Simulation summary

We ran HSE06 hybrid DFT on tetragonal Au5Pt3 (P4/mmm) and found that its lowest optical-branch frequency at the BZ center (negative for an imaginary mode) is 29.84 1/cm. We ran PET-MAD-S 1.6 (machine-learned potential) on rhombohedral VTa2N3 (R32) and found that its lowest optical-branch frequency at the BZ center (negative for an imaginary mode) is 208.4 1/cm. When ZrHfSe2Te2 (P2/m) is calculated with r²SCAN+D3(BJ), the lowest optical-branch frequency at the BZ center (negative for an imaginary mode) is 57.94 1/cm. We ran DFT (PBEsol) on ZrV2C (P63/mmc) and found that its lowest optical-branch frequency at the BZ center (negative for an imaginary mode) is -87.49 1/cm. When TiCr5 (C2/m) is calculated with HSE06 hybrid DFT, the lowest optical-branch frequency at the BZ center (negative for an imaginary mode) is 195.2 1/cm. When trigonal TiPtSSe3 (P3m1) (same cell size and shape as ZrPtSSe3) is calculated with r²SCAN+D3(BJ), the lowest optical-branch frequency at the BZ center (negative for an imaginary mode) is 23.13 1/cm. We ran r2SCAN meta-GGA on monoclinic IrRhPt10 (C2/m) ((001) in-plane biaxial strain of +3%) and found that its lowest optical-branch frequency at the BZ center (negative for an imaginary mode) is 75.89 1/cm. When zincite (zinc oxide) (ε_[11-20] = +1%, uniaxial) is calculated with DFT (PBEsol), the lowest optical-branch frequency at the BZ center (negative for an imaginary mode) is 88.38 1/cm, the direction-averaged lattice contribution to the thermal conductivity at 300 K is 45.83 W/(m·K), the 300 K lattice thermal conductivity (LTC) transverse to the c axis is 44.28 W/(m·K), the lattice thermal conductivity parallel to c (300 K) is 48.93 W/(m·K) and the orientation-averaged phonon thermal conductivity at 300 K for isotopically pure material is 50.59 W/(m·K). In experiments on unstrained ZnO (P63mc), the thermal conductivity is 54 W/(m K) (single crystal, along c, 300 K). In experiments on unstrained ZnO (wurtzite, P63mc), the thermal conductivity is 60 W/(m K) (300 K) and the thermal conductivity is 60 W/(m K) (in the basal plane).